Computed values

* Ca2MnIr4Ge3 (P-4m2): DFT (r2SCAN) mean Bader atomic volume of calcium 13.0 Å^3, mean Bader atomic volume of manganese 12.2 Å^3, mean Bader atomic volume of iridium 23.7 Å^3, mean Bader atomic volume of germanium 15.3 Å^3